Relaxed structures from a DFT study of Ge on P's site in GaAl3P4 (P-43m)

They can include metastable forms and reference structures, such as a clean host or a free molecule. Learned potentials proposed many of the starting structures, and made any amorphous part.

A periodic cell (Al18Ga6GeP23, charge -1), relaxed in r2SCAN:
48
Lattice="-5.4726 -5.4726 5.4726 -5.4726 5.4726 5.4726 -5.4726 0 -10.9453" pbc="T T T"
P -6.86 1.379 -6.839
Al -8.193 -2.707 -5.504
Ga -10.94 -0.008 -5.474
Ga -5.462 0.016 -5.496
Al -8.214 2.737 -5.473
Ge -9.561 -4.091 -4.096
P -6.82 -1.342 -4.123
P -9.574 1.37 -4.108
Al -2.735 -0.004 -2.753
Al -10.943 2.736 -2.75
Al -10.964 -2.709 -2.723
Al -5.492 -2.732 -2.737
Al -13.691 0.011 -2.722
Al -8.212 -0.008 -2.744
Al -5.455 2.721 -2.747
P -4.103 -1.376 -1.38
P -12.295 1.378 -1.383
P -6.841 1.366 -1.377
P -9.57 4.071 -1.351
P -9.589 -1.34 -1.349
Al -8.206 -2.729 -0.017
Ga -16.402 0.007 0.003
Ga -10.954 0.015 0.018
Ga -5.469 -0.005 -0.014
Al -8.216 2.714 0.011
P -4.098 1.37 1.339
P -9.558 -4.106 1.352
P -12.296 -1.394 1.377
P -6.843 -1.363 1.363
P -9.58 1.368 1.396
P -6.839 4.084 1.366
Al -5.481 -2.728 2.744
Al -8.21 -0.006 2.743
Al -2.723 0.012 2.707
Al -5.461 2.718 2.724
Al -13.665 -0.031 2.757
P -6.855 -4.116 4.081
P -9.577 -1.373 4.106
P -4.094 -1.336 4.067
P -12.297 1.355 4.122
P -6.841 1.366 4.101
P -4.113 4.082 4.083
Al -8.191 -2.734 5.461
Ga -10.937 0 5.49
Al -8.22 2.724 5.475
P -6.865 -1.342 6.845
P -6.854 4.084 6.82
P -9.585 1.374 6.856

A periodic cell (Al18Ga6GeP23, charge +1, atomic moments summing to 1 μB), relaxed in r2SCAN with forces of up to 0.19 eV/Å left:
48
Lattice="-5.4726 -5.4726 5.4726 -5.4726 5.4726 5.4726 -5.4726 0 -10.9453" pbc="T T T"
P -9.583 -1.394 -6.821
P -6.904 1.35 -6.797
Al -8.06 -2.718 -5.553
Ga -10.946 -0.007 -5.463
Ga -5.453 0.025 -5.478
Al -8.237 2.734 -5.449
Ge -9.596 -4.049 -4.098
P -6.803 -1.356 -4.107
P -9.575 1.355 -4.105
Al -8.205 -0.01 -2.751
Al -10.91 2.738 -2.762
Al -11.091 -2.705 -2.667
Al -2.742 -0.012 -2.749
Al -5.457 2.719 -2.735
P -6.809 -4.076 -1.359
P -15.045 -1.357 -1.366
P -9.571 -1.388 -1.39
P -4.096 -1.362 -1.365
P -12.247 1.346 -1.419
P -6.844 1.363 -1.382
P -9.573 4.125 -1.386
Al -8.205 -2.731 -0.003
Ga -10.907 0.002 -0.008
Ga -5.477 0.004 -0.004
Al -8.194 2.736 -0.01
P -12.267 -1.396 1.333
P -9.558 -4.097 1.363
P -6.844 -1.36 1.364
P -1.401 -1.387 1.397
P -9.562 1.376 1.363
P -4.111 1.368 1.369
P -6.837 4.105 1.365
Al -5.48 -2.727 2.728
Al -8.202 0.006 2.735
Al -2.765 0 2.745
Al -10.915 2.747 2.73
Al -5.483 2.731 2.734
Al -13.535 -0.073 2.785
P -6.873 -4.075 4.087
P -9.579 -1.363 4.093
P -6.835 1.366 4.111
Ga -5.601 5.398 5.397
Al -8.238 -2.725 5.477
Ga -10.932 -0.009 5.479
Al -8.218 2.724 5.465
P -6.885 -1.344 6.835
P -9.592 1.383 6.843
Al -8.226 0.028 8.203

A periodic cell (Al18Ga6GeP23, charge +3), relaxed in r2SCAN with forces of up to 0.21 eV/Å left:
48
Lattice="-5.4726 -5.4726 5.4726 -5.4726 5.4726 5.4726 -5.4726 0 -10.9453" pbc="T T T"
P -9.575 -1.407 -6.803
P -6.923 1.349 -6.786
Al -8.005 -2.617 -5.512
Ga -10.942 -0.011 -5.472
Ga -5.416 0.113 -5.486
Al -8.28 2.717 -5.449
P -6.739 -1.236 -4.118
P -9.601 1.362 -4.103
Ge -8.971 -3.583 -3.397
Al -5.409 -2.663 -2.816
Al -2.762 0.011 -2.756
Al -8.173 0.069 -2.766
Al -10.949 2.706 -2.765
Al -5.439 2.708 -2.746
Al -11.131 -2.663 -2.543
P -7.021 -3.95 -1.585
P -4.096 -1.357 -1.372
P -9.537 -1.315 -1.397
P -12.318 1.363 -1.402
P -6.824 1.392 -1.372
P -9.644 4.054 -1.318
Al -8.22 -2.648 0.034
Ga -5.463 0.015 -0.01
Ga -10.953 0.064 -0.012
Al -8.211 2.691 0.018
P -9.53 -4.058 1.346
P -12.274 -1.411 1.295
P -1.411 -1.38 1.409
P -6.809 -1.347 1.369
P -9.567 1.347 1.372
P -4.111 1.366 1.37
P -6.879 4.104 1.362
Al -5.462 -2.725 2.732
Al -8.182 0.005 2.737
Al -5.489 2.713 2.717
Al -2.79 0.002 2.753
Al -13.37 -0.465 3.06
P -6.881 -4.056 4.081
P -9.57 -1.367 4.071
P -6.836 1.364 4.113
Ga -5.793 5.204 5.191
Al -8.224 2.723 5.446
Al -8.242 -2.73 5.504
Ga -10.897 -0.101 5.516
P -6.844 -1.375 6.842
P -9.615 1.385 6.808
Al -8.234 0.018 8.17
P -9.569 -1.362 9.557

A periodic cell (Al18Ga6GeP23, charge +3, atomic moments summing to 1 μB), relaxed in r2SCAN:
48
Lattice="-5.4726 -5.4726 5.4726 -5.4726 5.4726 5.4726 -5.4726 0 -10.9453" pbc="T T T"
P -6.855 1.356 -6.848
Al -8.013 -2.53 -5.617
Ga -5.421 0.077 -5.497
Al -8.231 2.708 -5.469
P -6.782 -1.274 -4.087
P -9.579 1.365 -4.112
Ge -8.915 -3.7 -3.434
Al -5.423 -2.686 -2.768
Al -10.939 2.702 -2.76
Al -2.752 -0.003 -2.744
Al -8.194 0.065 -2.732
Al -5.432 2.694 -2.723
Al -11.099 -2.528 -2.545
P -6.976 -3.999 -1.51
P -4.101 -1.353 -1.361
P -12.331 1.359 -1.391
P -6.828 1.384 -1.355
P -9.549 -1.278 -1.324
P -9.631 4.023 -1.304
Al -8.228 -2.682 0.04
Ga -5.475 0 -0.001
Ga -10.969 0.07 0.036
Al -8.2 2.691 0.04
P -12.245 -1.45 1.314
P -9.543 -4.093 1.364
P -6.829 -1.358 1.374
P -1.407 -1.398 1.407
P -9.575 1.361 1.399
P -4.115 1.369 1.36
P -6.866 4.112 1.367
Al -5.471 -2.728 2.722
Al -8.192 -0.001 2.742
Al -2.769 0.023 2.72
Al -5.487 2.718 2.71
Al -13.488 -0.405 2.926
P -6.862 -4.066 4.097
P -9.567 -1.37 4.081
P -4.128 -1.353 4.107
P -6.845 1.379 4.101
Ga -5.769 5.185 5.199
Al -8.235 2.719 5.447
Al -8.239 -2.731 5.499
Ga -10.922 -0.08 5.488
Ga -5.48 0.034 5.468
P -6.852 -1.341 6.824
P -9.626 1.382 6.807
Al -8.25 0.029 8.17
P -9.553 -1.38 9.554

A periodic cell (Al18Ga6GeP23, atomic moments summing to 0.5 μB), relaxed in r2SCAN with forces of up to 0.12 eV/Å left:
48
Lattice="-5.4726 -5.4726 5.4726 -5.4726 5.4726 5.4726 -5.4726 0 -10.9453" pbc="T T T"
P -9.573 -1.382 -6.821
P -6.865 1.371 -6.841
Al -8.093 -2.695 -5.476
Ga -10.949 -0.004 -5.466
Ga -5.448 0.04 -5.499
Al -8.229 2.724 -5.485
Ge -9.644 -4.057 -4.118
P -6.785 -1.317 -4.103
P -9.576 1.366 -4.107
Al -10.945 2.727 -2.758
Al -11.013 -2.658 -2.695
Al -5.457 -2.72 -2.739
Al -8.208 0.004 -2.742
Al -2.727 -0.006 -2.74
Al -5.451 2.717 -2.742
P -6.829 -4.093 -1.377
P -4.096 -1.368 -1.37
P -9.572 -1.341 -1.353
P -12.288 1.367 -1.38
P -6.837 1.37 -1.374
P -9.579 4.119 -1.404
Al -8.205 -2.727 -0.008
Ga -10.924 0.021 0.006
Ga -5.47 -0.005 -0.004
Al -8.211 2.741 -0.016
P -12.274 -1.409 1.331
P -9.544 -4.104 1.362
P -6.837 -1.368 1.37
P -9.568 1.385 1.376
P -4.101 1.356 1.359
P -6.846 4.091 1.361
Al -13.579 -0.058 2.725
Al -8.21 -0.003 2.732
Al -2.738 -0.01 2.73
Al -5.473 2.714 2.719
Al -5.484 -2.739 2.754
P -6.847 -4.118 4.111
P -9.577 -1.373 4.102
P -6.842 1.358 4.097
P -4.12 4.076 4.081
Al -8.207 -2.738 5.475
Ga -10.95 -0.012 5.475
Al -8.231 2.706 5.466
Ga -5.494 5.401 5.485
P -6.89 -1.323 6.847
P -9.61 1.376 6.844
P -6.886 4.054 6.84
Al -8.247 0.024 8.223

A periodic cell (Al18Ga6GeP23, charge +2, atomic moments summing to 0.5 μB), relaxed in r2SCAN:
48
Lattice="-5.4726 -5.4726 5.4726 -5.4726 5.4726 5.4726 -5.4726 0 -10.9453" pbc="T T T"
P -6.871 -1.379 -9.529
P -6.909 1.351 -6.794
Al -8.032 -2.658 -5.614
Ga -10.951 -0.002 -5.464
Ga -5.445 0.029 -5.489
Al -8.233 2.723 -5.432
P -6.804 -1.349 -4.099
P -9.58 1.354 -4.107
Ge -9.395 -3.84 -3.871
Al -8.202 0.007 -2.75
Al -2.755 -0.009 -2.762
Al -10.902 2.724 -2.758
Al -5.453 2.711 -2.731
Al -11.141 -2.657 -2.63
P -6.82 -4.063 -1.368
P -15.022 -1.354 -1.364
P -9.558 -1.374 -1.387
P -4.093 -1.358 -1.368
P -12.257 1.348 -1.423
P -6.84 1.365 -1.376
P -9.576 4.103 -1.374
Al -8.208 -2.727 0.005
Ga -10.916 0.013 -0.002
Ga -5.482 -0.004 -0.007
Al -8.188 2.727 0.003
P -12.258 -1.407 1.33
P -9.566 -4.096 1.355
P -6.853 -1.354 1.366
P -9.563 1.372 1.361
P -4.117 1.367 1.363
P -6.839 4.111 1.37
Al -5.48 -2.715 2.709
Al -8.206 0.012 2.738
Al -2.778 0.022 2.747
Al -10.906 2.748 2.725
Al -5.49 2.725 2.724
Al -13.493 -0.155 2.836
P -6.876 -4.051 4.088
P -9.582 -1.363 4.088
P -4.123 -1.382 4.107
P -6.835 1.371 4.113
Ga -5.759 5.239 5.225
Al -8.259 -2.715 5.486
Ga -10.932 -0.021 5.475
Al -8.227 2.721 5.459
P -6.897 -1.337 6.828
P -9.606 1.386 6.836
Al -8.228 0.046 8.184

A periodic cell (Al18Ga6GeP23, charge +2, atomic moments summing to 1.5 μB), relaxed in r2SCAN:
48
Lattice="-5.4726 -5.4726 5.4726 -5.4726 5.4726 5.4726 -5.4726 0 -10.9453" pbc="T T T"
P -6.858 1.344 -6.829
Al -8.064 -2.588 -5.615
Ga -5.446 0.022 -5.465
Al -8.222 2.726 -5.458
Ge -9.59 -4.136 -4.124
P -6.82 -1.351 -4.084
P -9.573 1.363 -4.106
Al -2.747 -0.015 -2.753
Al -10.928 2.726 -2.757
Al -8.2 0.023 -2.739
Al -5.457 2.723 -2.722
Al -11.085 -2.592 -2.597
P -6.817 -4.08 -1.351
P -15.023 -1.387 -1.393
P -9.539 -1.356 -1.358
P -4.097 -1.367 -1.374
P -12.295 1.348 -1.382
P -6.833 1.37 -1.369
P -9.599 4.089 -1.357
Al -8.196 -2.735 0.02
Ga -10.921 0.018 0.016
Ga -5.474 -0.013 -0.01
Al -8.189 2.722 0.006
P -12.285 -1.386 1.341
P -9.567 -4.095 1.368
P -6.838 -1.361 1.369
P -1.394 -1.387 1.392
P -9.563 1.373 1.374
P -4.117 1.368 1.359
P -6.843 4.107 1.364
Al -5.476 -2.739 2.709
Al -8.204 -0.005 2.737
Al -2.757 0.017 2.717
Al -10.919 2.735 2.735
Al -5.495 2.722 2.718
Al -13.528 -0.135 2.876
P -6.864 -4.079 4.082
P -9.578 -1.363 4.098
P -4.138 -1.355 4.091
P -6.845 1.37 4.1
Ga -5.617 5.336 5.326
Al -8.241 -2.739 5.469
Ga -10.929 -0.019 5.484
Ga -5.477 0.029 5.471
Al -8.22 2.725 5.451
P -6.857 -1.356 6.81
P -9.578 1.372 6.833
Al -8.221 0.018 8.192

A periodic cell (Al18Ga6GeP23, charge +2, atomic moments summing to 0.5 μB), relaxed in r2SCAN with forces of up to 0.11 eV/Å left:
48
Lattice="-5.4726 -5.4726 5.4726 -5.4726 5.4726 5.4726 -5.4726 0 -10.9453" pbc="T T T"
Al -8.233 -0.015 -8.183
P -9.59 -1.417 -6.797
P -6.908 1.328 -6.762
P -9.577 4.077 -6.837
Al -8.011 -2.713 -5.556
Ga -10.953 -0.02 -5.449
Ga -5.461 0.023 -5.432
Al -8.257 2.706 -5.433
Ge -9.743 -3.913 -4.24
P -6.799 -1.365 -4.077
P -9.581 1.332 -4.088
Al -10.923 2.705 -2.761
Al -8.211 -0.022 -2.73
Al -2.745 -0.038 -2.725
Al -5.462 2.705 -2.712
Al -11.112 -2.693 -2.58
P -9.566 -1.394 -1.352
P -12.248 1.324 -1.409
P -6.847 1.349 -1.366
P -9.613 4.114 -1.371
P -6.818 -4.066 -1.342
P -4.1 -1.381 -1.347
Al -8.213 -2.736 0.038
Ga -10.9 0.007 0.006
Ga -5.477 -0.016 0.012
Al -8.192 2.714 0.01
P -12.287 -1.393 1.331
P -9.556 -4.109 1.391
P -6.84 -1.377 1.386
P -4.113 1.342 1.391
P -9.563 1.36 1.383
P -6.844 4.092 1.377
Al -5.479 -2.746 2.74
Al -10.904 2.738 2.739
Al -5.497 2.699 2.739
Al -8.201 -0.014 2.752
Al -13.429 -0.212 2.951
P -6.864 -4.088 4.114
P -9.582 -1.379 4.11
P -6.842 1.346 4.129
Ga -5.635 5.299 5.371
Al -8.249 -2.749 5.498
Ga -10.926 -0.035 5.503
Al -8.229 2.698 5.476
P -6.878 -1.375 6.848
P -9.59 1.361 6.862
P -6.888 4.056 6.888
Al -8.23 0 8.219

A periodic cell (Al18Ga6GeP23, charge +3), relaxed in r2SCAN with forces of up to 0.16 eV/Å left:
48
Lattice="-5.4726 -5.4726 5.4726 -5.4726 5.4726 5.4726 -5.4726 0 -10.9453" pbc="T T T"
P -9.588 -1.412 -6.806
P -6.951 1.332 -6.779
Al -8.023 -2.585 -5.471
Ga -5.389 0.118 -5.514
Al -8.307 2.707 -5.45
P -6.696 -1.211 -4.15
P -9.624 1.354 -4.1
Ge -8.994 -3.516 -3.331
Al -2.765 0.005 -2.772
Al -8.151 0.066 -2.804
Al -10.971 2.7 -2.757
Al -5.442 2.701 -2.768
Al -11.209 -2.677 -2.553
P -7.027 -3.952 -1.626
P -9.516 -1.356 -1.466
P -4.099 -1.374 -1.398
P -12.355 1.37 -1.389
P -6.818 1.381 -1.391
P -9.636 4.04 -1.334
Al -8.203 -2.66 0.009
Ga -10.974 0.043 -0.047
Ga -5.458 0.003 -0.031
Al -8.209 2.678 -0.007
P -9.516 -4.051 1.326
P -12.283 -1.428 1.275
P -6.807 -1.353 1.349
P -9.564 1.317 1.334
P -1.428 -1.391 1.405
P -4.12 1.359 1.359
P -6.885 4.09 1.352
Al -10.884 2.795 2.617
Al -5.476 -2.729 2.729
Al -8.182 -0.005 2.718
Al -2.808 -0.01 2.747
Al -5.502 2.7 2.71
Al -13.398 -0.447 3.015
P -6.89 -4.065 4.076
P -9.572 -1.376 4.052
P -6.849 1.355 4.104
P -4.116 4.101 4.078
Ga -5.804 5.198 5.195
Al -8.235 2.715 5.436
Al -8.254 -2.739 5.492
Ga -10.872 -0.138 5.534
Ga -5.481 -0.015 5.464
P -6.872 -1.367 6.833
P -9.628 1.383 6.803
Al -8.256 0.022 8.176

A periodic cell (Al18Ga6GeP23, charge +2, atomic moments summing to 0.5 μB), relaxed in r2SCAN with forces of up to 0.15 eV/Å left:
48
Lattice="-5.4726 -5.4726 5.4726 -5.4726 5.4726 5.4726 -5.4726 0 -10.9453" pbc="T T T"
P -9.6 -1.423 -6.784
P -6.908 1.347 -6.79
Al -7.989 -2.706 -5.545
Ga -10.957 -0.002 -5.45
Ga -5.453 0.045 -5.467
Al -8.248 2.726 -5.452
Ge -9.717 -3.933 -4.211
P -6.778 -1.343 -4.096
P -9.572 1.352 -4.105
Al -8.196 -0.002 -2.754
Al -10.916 2.725 -2.779
Al -2.741 -0.016 -2.747
Al -5.452 2.719 -2.736
Al -11.123 -2.664 -2.618
P -6.8 -4.046 -1.369
P -9.551 -1.384 -1.387
P -4.086 -1.36 -1.361
P -12.244 1.345 -1.423
P -6.837 1.368 -1.385
P -9.598 4.152 -1.415
Al -8.198 -2.721 0.01
Ga -10.89 0.012 -0.026
Ga -5.475 -0.003 -0.003
Al -8.183 2.743 -0.022
P -12.266 -1.386 1.307
P -9.557 1.378 1.347
P -9.545 -4.091 1.363
P -6.837 -1.359 1.373
P -1.419 -1.403 1.404
P -4.116 1.351 1.385
P -6.841 4.109 1.359
Al -5.485 -2.738 2.731
Al -8.201 0.007 2.73
Al -5.495 2.72 2.727
Al -10.883 2.759 2.721
Al -2.766 -0.012 2.759
Al -13.427 -0.153 2.873
P -6.872 -4.075 4.105
P -9.58 -1.363 4.09
P -6.837 1.358 4.112
P -4.105 4.1 4.101
Ga -5.64 5.321 5.367
Al -8.256 -2.732 5.487
Ga -10.926 -0.021 5.482
Al -8.225 2.711 5.46
P -6.899 -1.344 6.836
P -9.596 1.382 6.843
Al -8.24 0.028 8.208

A periodic cell (Al36Ga12GeP47, charge -1), relaxed in r2SCAN:
96
Lattice="5.4726 10.9453 5.4726 5.4726 5.4726 -10.9453 -5.4726 10.9453 -5.4726" pbc="T T T"
Al -0.005 13.696 -13.686
P 1.373 15.028 -12.294
Ga -0.003 16.422 -10.961
Al 2.734 19.154 -10.962
Al 2.751 8.206 -10.949
Ga 0.004 10.95 -10.947
Al 2.738 13.672 -10.943
P 4.08 9.596 -9.569
P 1.374 12.318 -9.58
P -1.365 15.051 -9.582
P 4.106 15.051 -9.58
P 1.371 17.791 -9.582
P 4.1 20.522 -9.581
Al 2.748 5.466 -8.211
Al 0.004 8.208 -8.212
Al 5.45 8.227 -8.19
Al -2.737 10.939 -8.199
Al 2.723 10.95 -8.211
Al 0.009 13.68 -8.226
Al 5.473 13.681 -8.212
Al 2.737 16.417 -8.215
Al 5.477 19.159 -8.213
Al 2.737 21.89 -8.208
P -1.351 12.326 -6.873
P 4.073 6.854 -6.825
P 1.366 9.577 -6.841
P 6.826 9.599 -6.821
P 4.099 12.319 -6.845
P 6.84 15.046 -6.843
P 1.371 15.05 -6.849
P 4.105 17.791 -6.85
P 1.369 20.521 -6.843
P 6.844 20.522 -6.842
P 4.102 23.264 -6.845
Al 2.735 2.735 -5.47
Ga -0.001 5.477 -5.47
Al -2.74 8.222 -5.479
Al 2.72 8.207 -5.464
Ga -0.015 10.947 -5.478
Ga -5.46 10.958 -5.461
Ga 5.471 10.955 -5.461
Al -2.717 13.699 -5.497
Al 2.733 13.681 -5.474
Al 8.201 13.672 -5.466
Ga 0.013 16.428 -5.475
Ga 5.476 16.421 -5.472
Al 2.746 19.159 -5.474
P 1.367 6.844 -4.099
P -1.35 9.556 -4.102
P 4.097 9.577 -4.102
Ge -4.087 12.335 -4.089
P 1.363 12.319 -4.104
P 6.834 12.318 -4.09
P 4.104 15.048 -4.105
P 9.558 15.034 -4.118
P -1.348 15.071 -4.121
P 1.384 17.791 -4.113
P 6.849 17.787 -4.104
P 4.109 20.526 -4.107
Al 2.736 5.476 -2.751
Al -0.002 2.732 -2.723
Al 0.004 8.201 -2.737
Al 5.473 8.208 -2.74
Al -2.723 10.919 -2.723
Al 2.729 10.945 -2.738
Al -0.015 13.683 -2.74
Al 5.473 13.686 -2.728
Al -2.738 16.401 -2.739
Al 2.738 16.418 -2.737
Al 0.007 19.145 -2.745
P 1.376 4.125 -1.394
P -1.37 6.84 -1.373
P 4.102 6.847 -1.375
P 1.367 9.578 -1.367
P -1.359 12.307 -1.361
P 4.095 12.319 -1.371
P 1.367 15.05 -1.373
P 6.84 15.053 -1.365
P -1.377 17.787 -1.377
P 4.101 17.791 -1.373
P 1.356 20.506 -1.389
Ga -0.002 5.458 -0.001
Al 2.734 8.208 0
Ga 5.472 10.949 0.002
Ga 0.005 10.96 0.004
Al 2.734 13.687 0.004
Ga -0.001 16.423 -0.002
P 1.37 6.836 1.369
P 4.103 9.574 1.366
P 1.374 12.318 1.372
P 6.843 12.314 1.374
P 4.106 15.049 1.371
P 1.368 17.795 1.367
Al 2.734 10.948 2.733
Al 2.734 16.419 2.732
P 4.086 12.303 4.085

A periodic cell (Al36Ga12GeP47, charge +1, atomic moments summing to 1 μB), relaxed in r2SCAN:
96
Lattice="5.4726 10.9453 5.4726 5.4726 5.4726 -10.9453 -5.4726 10.9453 -5.4726" pbc="T T T"
Ge 1.386 17.712 -15.02
Al 0.005 13.684 -13.69
P 1.371 15.031 -12.3
P 4.1 23.257 -12.314
Al 2.748 13.674 -10.935
Ga 0.014 16.412 -10.943
Al 2.74 19.138 -10.941
Ga 5.472 21.888 -10.944
P 4.071 9.597 -9.602
P 1.359 12.312 -9.578
P -1.368 15.04 -9.58
P 4.106 15.044 -9.571
P 1.37 17.781 -9.575
P 6.846 17.793 -9.567
P 4.098 20.522 -9.583
Al 5.367 8.285 -8.167
Al 8.203 10.948 -8.21
Al 2.715 10.953 -8.204
Al 0.014 13.696 -8.215
Al 5.468 13.675 -8.206
Al 2.74 16.413 -8.207
Al 8.188 16.406 -8.224
Al 0.007 19.149 -8.207
Al 5.462 19.154 -8.212
Al 2.734 21.884 -8.213
Al 8.206 21.886 -8.21
P 9.528 17.808 -6.883
P 4.095 23.27 -6.855
P 4.087 6.816 -6.837
P 1.371 9.568 -6.843
P 6.848 9.567 -6.846
P -1.352 12.293 -6.848
P 4.098 12.308 -6.846
P 1.374 15.047 -6.833
P 6.833 15.047 -6.843
P 4.096 17.789 -6.843
P 1.368 20.52 -6.842
P 6.823 20.533 -6.849
Al -2.649 13.764 -5.551
Al -2.74 8.212 -5.459
Al 2.732 8.212 -5.464
Ga 0.021 10.936 -5.458
Ga 5.46 10.947 -5.469
Al 2.741 13.679 -5.465
Al 8.192 13.671 -5.486
Ga 0.018 16.432 -5.471
Ga 5.464 16.417 -5.476
Ga 10.84 16.425 -5.539
Al 2.737 19.158 -5.473
Al 8.173 19.158 -5.485
Ga 5.457 21.899 -5.481
P 1.381 6.825 -4.103
P -1.326 9.543 -4.101
P 4.109 9.566 -4.103
P 1.382 12.308 -4.096
P 6.839 12.31 -4.105
P 9.557 15.044 -4.107
P -1.348 15.053 -4.079
P 4.102 15.05 -4.103
P 1.378 17.794 -4.087
P 6.831 17.789 -4.106
P 4.1 20.525 -4.104
Al 2.758 5.473 -2.745
Al 0.028 8.189 -2.724
Al -2.616 10.896 -2.657
Al 2.744 10.934 -2.727
Al 0.026 13.671 -2.719
Al 5.463 13.677 -2.736
Al 2.743 16.416 -2.725
Al 8.181 16.409 -2.744
Al -0.012 19.153 -2.733
Al 5.464 19.156 -2.736
Al 2.726 21.889 -2.744
P 1.359 4.11 -1.377
P -1.37 6.839 -1.372
P 4.108 6.837 -1.363
P 1.38 9.568 -1.359
P 4.103 12.312 -1.367
P 6.83 15.044 -1.37
P 1.378 15.052 -1.36
P 4.1 17.797 -1.366
P 1.366 20.533 -1.359
P -1.317 12.314 -1.324
Ga 0.002 5.485 0
Al 2.745 8.204 0.006
Ga 0.03 10.934 0.03
Ga 5.474 10.942 -0.002
Al 2.742 13.679 0.006
Al 8.205 13.68 -0.007
Ga 5.468 16.419 -0.001
P 1.37 6.841 1.372
P 4.107 9.577 1.371
P 6.842 12.315 1.367
P 4.105 15.054 1.368
P 1.369 17.788 1.37
Al 5.471 13.678 2.721

A periodic cell (Al36Ga12GeP47, atomic moments summing to 0.5 μB), relaxed in r2SCAN:
96
Lattice="5.4726 10.9453 5.4726 5.4726 5.4726 -10.9453 -5.4726 10.9453 -5.4726" pbc="T T T"
Ge 1.336 17.725 -15.007
P 1.371 15.036 -12.306
Ga 0.01 16.427 -10.96
Al 2.733 19.152 -10.953
Ga 5.464 10.963 -10.945
Al 2.735 13.681 -10.938
Ga 5.483 16.423 -10.931
Ga 5.471 21.895 -10.945
P 4.063 9.618 -9.594
P 1.348 12.323 -9.574
P 6.841 12.318 -9.574
P 4.103 15.048 -9.575
P -1.368 15.052 -9.584
P 1.369 17.79 -9.579
P 4.098 20.524 -9.584
Al 0.004 8.212 -8.211
Al 5.449 8.32 -8.207
Al 2.716 10.965 -8.209
Al 8.204 10.958 -8.196
Al -0.009 13.691 -8.21
Al 5.467 13.681 -8.207
Al 2.734 16.416 -8.213
Al 0.003 19.155 -8.209
Al 5.467 19.157 -8.214
Al 2.733 21.889 -8.213
Al 5.472 24.635 -8.22
P 4.112 6.852 -6.861
P 6.835 20.528 -6.85
P 4.097 23.267 -6.853
P 1.371 9.58 -6.842
P 6.838 9.614 -6.814
P -1.383 12.308 -6.828
P 4.095 12.321 -6.841
P 1.367 15.045 -6.843
P 6.837 15.046 -6.847
P 4.097 17.79 -6.848
P 1.369 20.523 -6.841
Ga 0.005 5.476 -5.472
Al 2.746 8.214 -5.479
Ga 0.009 10.942 -5.464
Ga 5.466 10.965 -5.454
Al 2.738 13.686 -5.467
Al 8.195 13.672 -5.474
Al -2.685 13.776 -5.5
Ga 0.016 16.427 -5.476
Ga 5.472 16.419 -5.479
Al 2.74 19.158 -5.474
Al 8.204 19.152 -5.487
Ga 5.465 21.896 -5.482
P 1.391 6.833 -4.106
P -1.325 9.538 -4.109
P 4.103 9.577 -4.099
P 1.377 12.316 -4.096
P 6.833 12.323 -4.09
P 9.555 15.031 -4.12
P -1.346 15.07 -4.077
P 4.107 15.054 -4.103
P 1.381 17.782 -4.107
P 6.841 17.791 -4.11
P 4.106 20.526 -4.105
Al 8.215 16.419 -2.752
Al 0.002 19.14 -2.751
Al -2.737 5.475 -2.739
Al 2.752 5.474 -2.742
Al 0.027 8.192 -2.735
Al -2.65 10.9 -2.714
Al 2.74 10.943 -2.727
Al 0.016 13.677 -2.718
Al 5.474 13.692 -2.727
Al 2.743 16.415 -2.73
Al 2.723 21.879 -2.735
P 1.353 4.117 -1.376
P 4.105 6.843 -1.367
P -1.373 6.852 -1.376
P 1.373 9.576 -1.363
P 4.105 12.32 -1.366
P 1.377 15.053 -1.36
P 6.848 15.059 -1.369
P -1.37 17.793 -1.371
P 4.109 17.792 -1.373
P 1.361 20.494 -1.396
P -1.344 12.313 -1.348
Al 2.739 8.209 0.003
Ga 5.473 10.943 0.001
Al 2.743 13.684 0.009
Al 8.207 13.681 -0.003
Al 2.735 19.156 -0.006
P 4.103 9.574 1.366
P 1.371 12.319 1.371
P 6.844 12.315 1.369
P 4.111 15.056 1.371
P 1.371 17.792 1.367
Al 2.726 10.943 2.727
Al 5.466 13.669 2.737
P 4.078 12.309 4.077
Ga 5.452 10.928 5.433
